Calculated properties

Cu2SbPS6 (space group Cm)
functional: MACE-MPA-0 (machine-learned potential)
remark: doubtful: the cell and its end members may not have kept one structure
alloy formation enthalpy from the C2/m parent compounds CuPS3 and CuSbS3: -5.932 meV/atom